DFT results

According to r2SCAN+rVV10, the reaction Hf-O + HBr → Hf-Br + H-O of one molecule with one Hf-O bond in non-crystalline HfSiO₄ (at one 1.99 Å bond picked for a low transition state, with the attacked Hf bonded to 5 O, and the leaving O to 1 Si and 1 Hf at an angle of 109° to the bond, in the product) (remark: a learned potential made the glass; other bonds change too; the attacked bond doesn't fully break) has a distance of the departing oxygen atom from the attacked hafnium atom of 2.21 Å, an internuclear distance r between the attacked hafnium and the bromine of the attacking molecule of 2.64 Å, a separation of the migrating hydrogen from the molecule-derived bromine of 2.74 Å and an internuclear distance r from the migrating H to the leaving-group O of 0.99 Å.

At the r2SCAN+rVV10 level, the reaction Hf-O + H2S → Hf-SH + H-O of one molecule with one Hf-O bond in amorphous HfO2 (at one 2.12 Å bond picked for a low transition state, with the attacked Hf bonded to 7 O, and the leaving O to 3 Hf at angles of 103° and 141° to the bond, with the molecule beside it, before it reacts) (remark: a learned potential made the glass; other bonds change too) shows a distance of the departing oxygen atom from the attacked hafnium atom of 2.19 Å, an internuclear distance r between the attacked hafnium and the sulfur of the attacking molecule of 2.66 Å, a separation of the migrating hydrogen from the molecule-derived sulfur of 1.37 Å and an internuclear distance r from the migrating H to the leaving-group O of 3.95 Å.